DFT results

When KAg₂CeCl₈ [P1̄, triclinic] is calculated with HSE, the calculated smallest direct gap is 0.48 eV.
We ran r2SCAN+rVV10 on AmBr<sub>6</sub>Fr<sub>2</sub>Li [Fm-3m] and found that its average volume per atom is 34 A^3/atom.
When Au<sub>2</sub>PtSc [I-4m2] is calculated with r²SCAN, the width of the hyperbolic frequency range is 0.00 eV and the average interband ε₂ between 800 and 2500 nm is 9.6.
When Y4MgRuZn2 [R-3m] is calculated with r²SCAN (remark: metallic, and in good metals electrons carry most of the heat), the K/μ is 2.05, the speed of longitudinal sound waves is 4.45 km s⁻¹, the transverse elastic wave velocity v<sub>t</sub> is 2.42 km s⁻¹, the average elastic wave velocity v<sub>m</sub> is 2.70 km s⁻¹, the Debye temperature θ<sub>D</sub> is 283 K and the minimum lattice thermal conductivity κ<sub>min</sub> is 0.64 W/m-K.